r2SCANh run on SiBr3 (space group R-3) finished: computed smallest direct gap = 5.402 eV
LAK run on CaAg5Ga (space group I-4m2) finished: formation energy = -0.08 eV/atom
DFT-PBEsol run on InGaAl2N4 (space group C2/m) finished: volume = 9.7 Å³/atom
DFT-PBEsol run on CaCdMgSi2 (space group I-4m2) finished: lowest optical phonon at the zone centre (negative if imaginary) = 87.38 cm⁻¹
SevenNet-0 (machine-learned potential) run on Cs2LiGaF6 (space group Fm-3m) finished: formation energy = -2.75 eV/atom
v2-sregTM run on Mn3FeAl4 (space group P4/mmm) finished: net magnetic moment = 0.77 μB/atom
SevenNet-l3i5 (machine-learned potential) run on ScIrCo4 (space group F-43m) finished: lowest optical phonon at the zone centre (negative if imaginary) = 95.47 cm⁻¹
OFR2 run on Pb2AlTaO6 (space group Fm-3m), -1% biaxial strain in the (001) plane finished: computed smallest direct gap = 2.695 eV